DFT results

gas-phase negative ion formation via e⁻ + GeCl2(NH3) → GeCl(NH3) + Cl⁻ was studied in r2SCAN-D4//ωB97X-D3(BJ) (remark: not checked against measurements), where its thermochemical threshold at 0 K equals 0.60 eV.
the gas-phase dissociative ionization e⁻ + SbH2(NMe2) → SbH2⁺ + NMe2 + 2 e⁻ was studied in ωB97M-V//ωB97X-D3(BJ) (remark: not checked against measurements), where its thermochemical threshold at 0 K equals 10.64 eV.
the gas-phase dissociation Ir(CO)(CNMe) → Ir(CO) + CNMe (CNMe: methyl isocyanide) was studied in CCSD(T)//ωB97X-D3(BJ) (remark: not checked against measurements), where its 0 K bond dissociation energy equals 2.28 eV.
B on Si's site next to O on C's site in 4H-SiC (P63mc) (4H polytype, charge 0, spin 1/2, on the hexagonal site of C and the quasi-cubic site of Si, about Cs symmetry, nucleus: Si with 1 O at 1.85 Å and 3 C at 1.85 to 1.86 Å, 3.6 Å from the atom with the most spin, mean of 2 alike) was studied in DD-PBE0 on HSE06 geometries, where its spin density integrated over the atom's Voronoi cell equals 0.037 electrons.
The initial uptake of HfCl4 after the inhibitor butanoic acid (100 Pa; a full layer wherever it stays) on bare W(110) versus amorphous SiO2 with 4.1 OH per nm² (precursor at 10 Pa) was studied in transition-state theory on rev-vdW-DF2//r2SCAN+rVV10 (no better than guessing on published processes) (remark: this method missed its lab check on sticking probabilities; first steps on ideal surfaces, not a film's selectivity; one patch of a glass that a learned potential made; the limits are for a further step that takes 1 s or no time; the slab has a lower form; this approach missed its lab check on selectivity; uptake on SiO2 is rough; uptake on W(110) is rough), where its lower limit of log_10[R_uptake(W(110))/R_uptake(SiO2)] at 150 °C equals -11.1, its lower limit of log_10[R_uptake(W(110))/R_uptake(SiO2)] at 250 °C equals -5.9, its lower limit of log_10[R_uptake(W(110))/R_uptake(SiO2)] at 350 °C equals -7.0, its upper limit of log10(R_W(110)/R_SiO2) for uptake at 150 °C equals 11.2, its upper limit of log10(R_W(110)/R_SiO2) for uptake at 250 °C equals 9.1 and its upper limit of log10(R_W(110)/R_SiO2) for uptake at 350 °C equals 7.8.
Within r2SCAN + dilute-defect thermodynamics with r2SCAN vibrations, a missing silicon atom in Pd2Si (P-62m) (Wyckoff site with 1 equivalent positions per conventional cell, point symmetry -62m) (remark: this method missed its lab check on diffusion in compounds; the vibrations may not be converged with the k-points; the crystal distorts easily, so it may depend on the cell; may be far off, as the crystal is nearly unstable) is found to have a log10 of the equilibrium defect site fraction (per lattice site) at 400 °C, on-stoichiometry of -13.8, a log₁₀ of the thermal-equilibrium defect concentration per lattice site at 400 °C for an 0.2 at.% Pd excess of -8.1 and a log₁₀ of the thermal-equilibrium defect concentration per lattice site at 400 °C for an 0.2 at.% Si excess of -20.5.
the gas-phase reaction Cr(CO)5(py) → Cr(CO)4(py) + CO (py: pyridine) was studied in CCSD(T)//PBE0-D3(BJ), where its enthalpy of bond dissociation at 298 K equals 151.4 kJ mol⁻¹.
Within rev-vdW-DF2 on r2SCAN+rVV10 geometries, one CO molecule in amorphous Si44N62H26 (a model of SiN:H at 20 at.% H concentration) (at the migration bottleneck of one model cell, inside a ring containing 9 Si and 9 N, centre 1.26 Å from the nearest atom of the guest-free glass, minimum guest–host distance 2.07 Å (O–H)) (remark: not checked against measurements; the glass is a bond-switching model; for the intact gas, which may also react with the glass) is found to have an activation energy of permeability (peak of the lowest-barrier path across the glass, gas-phase reference) of 1.93 eV and a diffusion barrier (highest point on the lowest-barrier path through the glass, relative to the lowest-energy site) of 1.88 eV.
the gas-phase reaction Si(CH3)3(N(CH3)2) + B(OH)(OSiH3)2 → Si(CH3)3(OB(OSiH3)2) + HN(CH3)2 (second reactant: a molecular model of boron's hydroxyl; surface modeled: silica) was studied in PBE0-D3(BJ)//ωB97X-D3(BJ) (remark: not checked against measurements; part of the path wasn't followed, so the barrier may be higher), where its ΔH‡(298 K) relative to separated reactants on the singlet surface equals 37.8 kJ mol⁻¹.
an isolated pair of neutral Be and Hg atoms (lowest electronic state found, relative to the separate atoms) was studied in scalar-relativistic r2SCAN (remark: not checked against measurements), where its potential energy of interaction with the atoms 0.15 Å apart equals 9241.3 eV, its potential energy of interaction with the atoms 0.2 Å apart equals 5122.8 eV, its potential energy of interaction with the atoms 0.25 Å apart equals 3161.6 eV, its potential energy of interaction with the atoms 0.3 Å apart equals 2087.9 eV, its potential energy of interaction with the atoms 0.35 Å apart equals 1428.3 eV and its potential energy of interaction with the atoms 0.4 Å apart equals 1002.3 eV.
wz-AlN with a cation-site Lu concentration of 25% (stress-free, Al36Lu12N48 SQS supercell, one configuration) was studied in r2SCAN+rVV10, where its mean net Bader charge of Al equals 2.49 e, its mean net Bader charge of Lu equals 1.93 e and its mean net Bader charge of N equals -2.35 e.
the gas-phase reaction Ga(nacnac) → Ga + nacnac (nacnac: N,N'-dimethyl-2,4-pentanediiminato) was studied in PBE0-D3(BJ) (remark: not checked against measurements), where its enthalpy of bond dissociation at 298 K equals 384.9 kJ mol⁻¹ and its entropy change of the reaction at 298 K and 1 bar equals 165 J/(mol K).
Within r2SCAN+rVV10, polar orthorhombic (Pca21) Hf0.5Zr0.5O2 with Al on 6.25% of the cation sites, Y on 6.25% of the cation sites and compensating vacancies on 3.12% of the O sites (stress-free, one quasi-random Hf14Zr14Al2Y2O62 cell, lowest unconstrained path found for polarization reversal in 32 formula units) is found to have a volume per cation at the transition state of 33.19 Å^3 and a calculated bandgap (at the transition state) of 4.35 eV.
In-doped layered hexagonal AlN (33.3% of cation sites, layers held flat) (on a wurtzite-phase (0001) template at 0% epitaxial strain, single quasirandom Al32In16N48 supercell) was studied in HSE06 on r2SCAN+rVV10 geometries (remark: not checked against measurements), where its energy difference from the wurtzite film, E − E_film(wurtzite) equals 517.5 meV per formula unit.
The reaction O-H* + B2H6 → O-BH2* + BH3* + H2 (with further changes of bonds) on amorphous Si2N2O with surface coverages of 1.7 nm⁻² for NH2, 3.4 nm⁻² for OH and 3.4 nm⁻² for NH (10 Pa gas pressure, 1.18 nm² cell) was studied in transition-state theory on HSE06-D3(BJ)//r2SCAN+rVV10 (remark: r2SCAN+rVV10 missed its lab check on sticking probabilities; a lower path may exist; its edge-sharing tetrahedra may be unusually reactive; one patch of a glass that a learned potential made; other bonds change too; the slab has a lower form), where its log10 of net reaction events per site per second at 150 °C, disregarding competing reactions equals -4.8, its log10 of net reaction events per site per second at 250 °C, disregarding competing reactions equals -3.7, its log10 of net reaction events per site per second at 350 °C, disregarding competing reactions equals -2.9 and its log10 of net reaction events per site per second at 450 °C, disregarding competing reactions equals -2.3.
Within DFT-r2SCAN, phosphorus substituting for silicon in CoSi2 (Fm-3m) is found to have a defect relaxation volume (192-site supercell) of -1.1 Å^3, a distance from the point-defect atom to the closest cobalt atom of 2.24 Å and a Bader charge of the P defect atom of -0.36 e.
The reaction [C4H10O3P]* + MoCl5 → Cl* + [C4H10O3P]MoCl4* at a full inhibitor layer of butylphosphonic acid (bound by BuPO3H2 → PC4H10O3* + ½ H2; 5.7 per nm²), less one molecule per cell, on bare Ru(0001) (1.57 nm² cell, gas at 10 Pa) was studied in transition-state theory on optB88-vdW//r2SCAN+rVV10 (remark: not checked against measurements; each molecule is taken to wait as the bound ion; from a constrained structure, not a true saddle; includes a rearrangement of the surface; the adsorbed precursor is ionized, so this holds only at about one per cell; the reference layer relaxed to a lower form; the top may be a constrained point on the way into the layer; with estimated vibrations), where its Arrhenius activation energy for reaction from the adsorbed state (400 °C) equals 1.17 eV and its log10[k(400 °C)/s⁻¹] for the adsorbed precursor state reacting equals 3.4.
Within LAK + Boltzmann transport with a constant relaxation time, PdBaSi3 (I4mm) (geometry optimized at the r²SCAN level) (remark: the same calculation in r2SCAN missed its lab check on Hall coefficients for a constant mean free path) is found to have an ordinary low-field Hall coefficient R_H for B ∥ a at 295 K (negative for electrons) of 1.85 ×10⁻¹⁰ m³/C, a low-field ordinary Hall coeff. (295 K, B ∥ c, n-type negative) of 2.56 ×10⁻¹⁰ m³/C and a 295 K ordinary Hall coeff. (low field, avg. over directions, − for electrons, + for holes) of 2.08 ×10⁻¹⁰ m³/C.
Within DFT-PBEsol, polar orthorhombic (Pca21) ZrO2 with La on 6.25% of the cation sites and W on 3.12% of the cation sites (stress-free, one quasi-random Zr29La2WO64 cell) is found to have a tr(ε^S)/3 (static, relative) of 28.8, a static dielectric tensor component ε_11 at fixed strain, with 1 along the long axis a of 24.1, an ε_22^S (static) of 31.9 and a static relative permittivity ε_r along the polar c-axis at constant strain of 30.2.
a freestanding ZrO2 membrane with (111) faces and 2 cation layers, derived from the monoclinic P21/c polymorph (4 H2O adsorbed on each surface per 49 Å² cell) was studied in r2SCAN+rVV10 (remark: not checked against measurements), where its cation interlayer distance d_1,2, counted from the surface and averaged over the two sides of the slab equals 2.851 Å.
the Al3Nb(213) surface (I4/mmm) (outer planes as cut: Nb/Al/Al/Al at depths of 0.0/0.4/0.7/1.1 Å, axes: 3.8 × 3.8 × 8.6 Å) was studied in rev-vdW-DF2 (remark: not checked against measurements), where its surface formation energy (at mid-range chemical potentials) equals 2.59 J/m2, its surface formation energy (Al-poor limit) equals 2.45 J/m2 and its surface formation energy (Al-rich limit) equals 2.73 J/m2.
Within r2SCAN+rVV10 on r2SCAN geometries, an interstitial Mg in OSG (SiCOH) (a quarter of bridging linkages CH2) (average of the lowest-energy sites of the cells) (remark: not checked against measurements; the glass is a bond-switching model) is found to have a (2+/0) defect level above the top of the valence band of 2.51 eV.
Within DFT-r2SCAN, an In atom (bonded to 6 O; 3.97 Å from the defect) at an O vacancy (charge +2; the missing O was bonded to 3 In and 1 Zn; nearest metals In at 2.2 Å, In at 2.6 Å, Zn at 2.7 Å, In at 2.7 Å and In at 3.3 Å) in amorphous oxide with a metal composition of In:Ga:Zn = 2:1:1 (remark: not checked against measurements; a learned potential made the glass; includes a lasting rearrangement of the glass; without the cell's charged background, about 0.2 eV higher per unit of positive charge; with the core hole its sign may differ) is found to have an In 1s BE shift (initial state only) vs. mean In BE of the defect-free film of -0.14 eV and an initial-state contribution to the In 1s binding energy shift, referenced to the same atom with no defect present of 0.29 eV.
Within r2SCAN on HSE06 geometries, a substitutional gold dopant neighboring a substitutional boron dopant in Si (charge 0, spin 1, about C1 symmetry, nucleus: Si with 4 Si at 2.35 to 2.39 Å, 3.6 Å from the atom with the most spin, mean of 2 alike) (remark: the ground state is unsure) is found to have a spin density integrated over the atom's Voronoi cell of 0.050 electrons.